DFT results

| compound | symmetry | functional | mean electron mass [electron masses] |
|---|---|---|---|
| Rb3OBr | Pnma | r²SCAN+rVV10 | 0.38 |
| gallium selenide (GaSe2) | Pm | r²SCAN+rVV10 | 0.28 |